Formula, Symmetry, Case, Functional, Remark, Result
lithium-intercalated graphite (LiC6), -, structure optimized with r2SCAN, r2SCAN, -, ballistic conductance per unit area across the (0001) plane 0.313 ×10¹⁵ S/m²; ballistic conductance per unit area across the (10-10) plane 0.712 ×10¹⁵ S/m²; ballistic conductance per unit area across the (11-20) plane 0.704 ×10¹⁵ S/m²; ballistic conductance per unit area across the (10-11) plane 0.542 ×10¹⁵ S/m²
In1 Pd3, Pm-3m, -, PBEsol, not checked against measurements, ballistic conductance per unit area across the (001) plane 0.771 ×10¹⁵ S/m²; ballistic conductance per unit area across the (110) plane 0.796 ×10¹⁵ S/m²; ballistic conductance per unit area across the (111) plane 0.801 ×10¹⁵ S/m²; orientation-averaged ballistic conductance per unit area 0.788 ×10¹⁵ S/m²
Nb3 Ni2 Si1, Fd-3m, structure optimized with r2SCAN, LAK, -, ballistic conductance per unit area across the (001) plane 0.256 ×10¹⁵ S/m²; ballistic conductance per unit area across the (110) plane 0.260 ×10¹⁵ S/m²; ballistic conductance per unit area across the (111) plane 0.265 ×10¹⁵ S/m²
Al4 La1, I4/mmm, structure optimized with r2SCAN, LAK, -, ballistic conductance per unit area across the (001) plane 0.629 ×10¹⁵ S/m²; ballistic conductance per unit area across the (100) plane 0.515 ×10¹⁵ S/m²; ballistic conductance per unit area across the (110) plane 0.519 ×10¹⁵ S/m²; ballistic conductance per unit area across the (101) plane 0.522 ×10¹⁵ S/m²; ballistic conductance per unit area across the (111) plane 0.525 ×10¹⁵ S/m²
B4 Os3 Sc1, Cmcm, "r²SCAN geometry, a < c < b setting", PBEsol, -, ballistic conductance per unit area across the (111) plane 0.329 ×10¹⁵ S/m²
O1 Ti3, P-31c, structure optimized with r2SCAN, PBEsol, -, ballistic conductance per unit area across the (0001) plane 0.319 ×10¹⁵ S/m²; ballistic conductance per unit area across the (10-10) plane 0.165 ×10¹⁵ S/m²; ballistic conductance per unit area across the (11-20) plane 0.170 ×10¹⁵ S/m²; ballistic conductance per unit area across the (10-11) plane 0.210 ×10¹⁵ S/m²
C14 Laves phase Mg2Cu3Si, -, structure optimized with r2SCAN, PBEsol, -, ballistic conductance per unit area across the (0001) plane 0.658 ×10¹⁵ S/m²; ballistic conductance per unit area across the (10-10) plane 0.401 ×10¹⁵ S/m²; ballistic conductance per unit area across the (11-20) plane 0.418 ×10¹⁵ S/m²; ballistic conductance per unit area across the (10-11) plane 0.487 ×10¹⁵ S/m²
La1 Pt1, Cmcm, -, r2SCAN + spin-orbit coupling, not checked against measurements, ballistic conductance per unit area across the (111) plane 0.676 ×10¹⁵ S/m²; orientation-averaged ballistic conductance per unit area 0.605 ×10¹⁵ S/m²
MoNi3, Pmmn, with the a axis shorter than b, PBEsol, not checked against measurements, ballistic conductance per unit area across the (001) plane 0.397 ×10¹⁵ S/m²; ballistic conductance per unit area across the (100) plane 0.485 ×10¹⁵ S/m²; ballistic conductance per unit area across the (010) plane 1.20 ×10¹⁵ S/m²; ballistic conductance per unit area across the (110) plane 0.833 ×10¹⁵ S/m²; ballistic conductance per unit area across the (101) plane 0.471 ×10¹⁵ S/m²; ballistic conductance per unit area across the (011) plane 0.830 ×10¹⁵ S/m²
Ga2 Ir1, Cmcm, "r²SCAN geometry, a < c < b setting", LAK, -, ballistic conductance per unit area across the (111) plane 0.533 ×10¹⁵ S/m²
YPdIn, P-62m, r2SCAN structure, LAK, -, ballistic conductance per unit area across the (0001) plane 0.585 ×10¹⁵ S/m²; ballistic conductance per unit area across the (10-10) plane 0.308 ×10¹⁵ S/m²; ballistic conductance per unit area across the (11-20) plane 0.313 ×10¹⁵ S/m²; ballistic conductance per unit area across the (10-11) plane 0.565 ×10¹⁵ S/m²
Lu1 Ni1 P1, P6_3/mmc, structure optimized with r2SCAN, PBEsol, -, ballistic conductance per unit area across the (0001) plane 0.440 ×10¹⁵ S/m²; ballistic conductance per unit area across the (10-10) plane 0.457 ×10¹⁵ S/m²; ballistic conductance per unit area across the (11-20) plane 0.455 ×10¹⁵ S/m²; ballistic conductance per unit area across the (10-11) plane 0.457 ×10¹⁵ S/m²
NiPd2Te2, Ibam, "r2SCAN structure, axes c < a < b", r2SCAN, -, ballistic conductance per unit area across the (001) plane 0.419 ×10¹⁵ S/m²; ballistic conductance per unit area across the (100) plane 0.415 ×10¹⁵ S/m²; ballistic conductance per unit area across the (010) plane 0.432 ×10¹⁵ S/m²; ballistic conductance per unit area across the (110) plane 0.438 ×10¹⁵ S/m²; ballistic conductance per unit area across the (101) plane 0.417 ×10¹⁵ S/m²; ballistic conductance per unit area across the (011) plane 0.426 ×10¹⁵ S/m²
Ba1 Ni2 P4, I4/mmm, structure optimized with r2SCAN, r2SCAN, -, ballistic conductance per unit area across the (001) plane 0.356 ×10¹⁵ S/m²; ballistic conductance per unit area across the (100) plane 0.372 ×10¹⁵ S/m²; ballistic conductance per unit area across the (110) plane 0.412 ×10¹⁵ S/m²; ballistic conductance per unit area across the (101) plane 0.390 ×10¹⁵ S/m²; ballistic conductance per unit area across the (111) plane 0.408 ×10¹⁵ S/m²
θ-CuGa2, P4/mmm, -, PBEsol, not checked against measurements, ballistic conductance per unit area across the (001) plane 0.651 ×10¹⁵ S/m²; ballistic conductance per unit area across the (100) plane 0.800 ×10¹⁵ S/m²; ballistic conductance per unit area across the (110) plane 0.833 ×10¹⁵ S/m²; ballistic conductance per unit area across the (101) plane 0.780 ×10¹⁵ S/m²; ballistic conductance per unit area across the (111) plane 0.829 ×10¹⁵ S/m²; orientation-averaged ballistic conductance per unit area 0.777 ×10¹⁵ S/m²
cubic Laves phase Al2La, -, -, RPBE, not checked against measurements, ballistic conductance per unit area across the (001) plane 0.463 ×10¹⁵ S/m²; ballistic conductance per unit area across the (110) plane 0.454 ×10¹⁵ S/m²; ballistic conductance per unit area across the (111) plane 0.462 ×10¹⁵ S/m²; orientation-averaged ballistic conductance per unit area 0.461 ×10¹⁵ S/m²
rhombohedral Ni3Se2, -, structure optimized with r2SCAN, HSE06, -, ballistic conductance per unit area across the (0001) plane 0.418 ×10¹⁵ S/m²; ballistic conductance per unit area across the (10-10) plane 0.466 ×10¹⁵ S/m²; ballistic conductance per unit area across the (11-20) plane 0.462 ×10¹⁵ S/m²; ballistic conductance per unit area across the (10-11) plane 0.469 ×10¹⁵ S/m²
PbTaS2, P63/mmc, r2SCAN structure, PBEsol, -, ballistic conductance per unit area across the (0001) plane 0.152 ×10¹⁵ S/m²; ballistic conductance per unit area across the (10-10) plane 0.408 ×10¹⁵ S/m²; ballistic conductance per unit area across the (11-20) plane 0.390 ×10¹⁵ S/m²; ballistic conductance per unit area across the (10-11) plane 0.411 ×10¹⁵ S/m²
Sc3RhC4, Immm, "r2SCAN structure, axes a < b < c", LAK, the lattice has imaginary phonons at 295 K in one or more functionals, ballistic conductance per unit area across the (001) plane 0.119 ×10¹⁵ S/m²; ballistic conductance per unit area across the (100) plane 0.491 ×10¹⁵ S/m²; ballistic conductance per unit area across the (010) plane 0.540 ×10¹⁵ S/m²; ballistic conductance per unit area across the (110) plane 0.495 ×10¹⁵ S/m²; ballistic conductance per unit area across the (101) plane 0.475 ×10¹⁵ S/m²; ballistic conductance per unit area across the (011) plane 0.514 ×10¹⁵ S/m²
Ni2 P4 Sr1, Fddd, "structure optimized with r2SCAN, axes chosen so that c > b > a", LAK, -, ballistic conductance per unit area across the (001) plane 0.241 ×10¹⁵ S/m²; ballistic conductance per unit area across the (100) plane 0.275 ×10¹⁵ S/m²; ballistic conductance per unit area across the (010) plane 0.360 ×10¹⁵ S/m²; ballistic conductance per unit area across the (110) plane 0.298 ×10¹⁵ S/m²; ballistic conductance per unit area across the (101) plane 0.275 ×10¹⁵ S/m²; ballistic conductance per unit area across the (011) plane 0.341 ×10¹⁵ S/m²
Pd3 Ti2, Cmcm, "r2SCAN-optimized geometry, lattice parameters a > b > c", r2SCAN + spin-orbit coupling, -, ballistic conductance per unit area across the (111) plane 0.470 ×10¹⁵ S/m²
D023 Al3Zr, I4/mmm, "ZrAl3 prototype, tI16", HSE06, not checked against measurements, ballistic conductance per unit area across the (001) plane 0.286 ×10¹⁵ S/m²; ballistic conductance per unit area across the (100) plane 0.428 ×10¹⁵ S/m²; ballistic conductance per unit area across the (110) plane 0.427 ×10¹⁵ S/m²; ballistic conductance per unit area across the (101) plane 0.426 ×10¹⁵ S/m²; ballistic conductance per unit area across the (111) plane 0.424 ×10¹⁵ S/m²; orientation-averaged ballistic conductance per unit area 0.386 ×10¹⁵ S/m²
Ba1 Pb6 Rh3, Cmcm, r2SCAN-optimized geometry with lattice parameters c < a < b, HSE06, -, ballistic conductance per unit area across the (001) plane 0.428 ×10¹⁵ S/m²; ballistic conductance per unit area across the (100) plane 0.267 ×10¹⁵ S/m²; ballistic conductance per unit area across the (010) plane 0.0938 ×10¹⁵ S/m²; ballistic conductance per unit area across the (110) plane 0.258 ×10¹⁵ S/m²; ballistic conductance per unit area across the (101) plane 0.399 ×10¹⁵ S/m²; ballistic conductance per unit area across the (011) plane 0.423 ×10¹⁵ S/m²
BaPtIn2, Cmcm, "r2SCAN structure, axes a < c < b", LAK, -, ballistic conductance per unit area across the (111) plane 0.334 ×10¹⁵ S/m²
Ge3 La1 Ti1, P6_3/mmc, structure optimized with r2SCAN, r2SCAN, -, ballistic conductance per unit area across the (0001) plane 0.242 ×10¹⁵ S/m²; ballistic conductance per unit area across the (10-10) plane 0.227 ×10¹⁵ S/m²; ballistic conductance per unit area across the (11-20) plane 0.229 ×10¹⁵ S/m²; ballistic conductance per unit area across the (10-11) plane 0.225 ×10¹⁵ S/m²
Au1 Bi2 La1, P4/nmm, structure optimized with r2SCAN, HSE06, "without dispersion, so weakly bound layers or chains may lie too far apart", ballistic conductance per unit area across the (001) plane 0.222 ×10¹⁵ S/m²; ballistic conductance per unit area across the (100) plane 0.404 ×10¹⁵ S/m²; ballistic conductance per unit area across the (110) plane 0.359 ×10¹⁵ S/m²; ballistic conductance per unit area across the (101) plane 0.387 ×10¹⁵ S/m²; ballistic conductance per unit area across the (111) plane 0.351 ×10¹⁵ S/m²
As1 Rh2, Fm-3m, -, HSE06, not checked against measurements, ballistic conductance per unit area across the (001) plane 0.745 ×10¹⁵ S/m²; ballistic conductance per unit area across the (110) plane 0.710 ×10¹⁵ S/m²; ballistic conductance per unit area across the (111) plane 0.724 ×10¹⁵ S/m²; orientation-averaged ballistic conductance per unit area 0.724 ×10¹⁵ S/m²
orthorhombic PtSi, -, "after r2SCAN structural relaxation, unit cell with b < a < c", r2SCAN + spin-orbit coupling, the lattice has imaginary phonons at 295 K in one or more functionals, ballistic conductance per unit area across the (111) plane 0.439 ×10¹⁵ S/m²
enargite-type Cu3SbS4, -, "r2SCAN-optimized geometry, lattice parameters a > b > c", r2SCAN, "its Fermi surface is small, so slight doping could change this greatly; it has a gap, or nearly one, in some functional, so may be no metal", ballistic conductance per unit area across the (111) plane 0.00497 ×10¹⁵ S/m²
Ga12 Lu4 Ni1, Im-3m, structure optimized with r2SCAN, r2SCAN, -, ballistic conductance per unit area across the (001) plane 0.234 ×10¹⁵ S/m²; ballistic conductance per unit area across the (110) plane 0.235 ×10¹⁵ S/m²; ballistic conductance per unit area across the (111) plane 0.240 ×10¹⁵ S/m²
Ge3 La2 Li2, Cmcm, "r²SCAN geometry, a < c < b setting", PBEsol, -, ballistic conductance per unit area across the (111) plane 0.127 ×10¹⁵ S/m²
Cd2 Pd1 Sr1, Cmcm, "r²SCAN geometry, a < c < b setting", HSE06, -, ballistic conductance per unit area across the (001) plane 0.604 ×10¹⁵ S/m²; ballistic conductance per unit area across the (100) plane 0.482 ×10¹⁵ S/m²; ballistic conductance per unit area across the (010) plane 0.329 ×10¹⁵ S/m²; ballistic conductance per unit area across the (110) plane 0.488 ×10¹⁵ S/m²; ballistic conductance per unit area across the (101) plane 0.537 ×10¹⁵ S/m²; ballistic conductance per unit area across the (011) plane 0.534 ×10¹⁵ S/m²